At the r2SCAN level, Na₄MnOF₄ in R3m shows an E_form of -2.72 eV/atom.
At the r2SCAN+U level, Li₃Co₂Fe₂O₈ in C2/m shows a magnetic moment of 0.60 Bohr magnetons per atom.
At the HSE06, on the structure from r2SCAN level, zinc-blende GaP in F-43m shows an ε∞ (HSE06) of 8.88. In the lab, it shows an electronic permittivity of 9.11 (cubic).
According to PBE, ScS₂ in Pa3̄ has a maximum local magnetic moment of 0.28 Bohr magnetons, a net magnetization of 0.00 T and an energy of the lowest non-ferromagnetic order relative to the ferromagnetic state of -8 meV per magnetic atom.
At the r2SCAN level, Fe₂Co in I4/mmm shows a volumetric mass density of 8.20 g cm⁻³, a decomposition energy ΔEd (compound minus competing phases) of -1 meV atom⁻¹, a cohesion energy of 4.85 eV/atom and a N(EF) of 0.31 per eV per atom.
According to r2SCAN, RhIrZn₂ in R3̄m has an E_form of -0.26 eV/atom.
According to r2SCAN, MnCoIr₂ in P4/mmm has a maximum local magnetic moment of 3.42 Bohr magnetons, a net magnetization of 0.09 T, an abs(P(EF)) of 49 % and an energy of the lowest non-ferromagnetic order relative to the ferromagnetic state of -119.5 meV per magnetic atom.
At the HSE06 level, CaBe₂N₂ in I4/mcm shows a calculated band gap of 3.71 eV.